{"compound": "ScTi4Ir5", "space_group": "P4/mmm", "system": "(110) surface plane, slab thickness = 8.3 Å", "method": "DFT (PBEsol)", "remark": "doubtful", "density of states within about 0.2 eV of the Fermi level [states/eV per atom]": 0.752}